Calculated properties

1. Zn5S2SeTe2 (space group Cm): PET-OMAD-S (machine-learned potential) E_form -0.6 eV atom⁻¹
2. Ir2PtNi (space group Cmcm): r2SCAN E_form 0.1 eV atom⁻¹